First-principles data

Calculations on a surface O atom (bonded to Si, and to C of the adsorbate; accepting an H bond from O; 0.9 Å below the adsorbate-free surface's top heavy atom) beside reacted HCHO (inserted into a surface Si-O bond) on a-SiO₂ with OH coverage of 4.1 nm⁻² (at a coverage of 0.69/nm²) with r2SCAN+rVV10 (remark: one small patch, and a learned potential made the glass; the surface is metastable, as it has a lower form; other products may be lower) yield an internuclear distance of the oxygen-silicon bond of 1.64 Å, an O–C bond length to the adsorbate of 1.42 Å and a H···A distance as acceptor A in O–H···A of 1.89 Å.